Computed values

Task: estimate the scalar-relativistic Hartree-Fock result for an isolated pair of neutral Ta and Pb atoms (lowest electronic state found, relative to the separate atoms) (remark: not checked against measurements).
Answer: interaction energy (1 Å apart) 347.9 eV and interaction energy (1.1 Å apart) 224.9 eV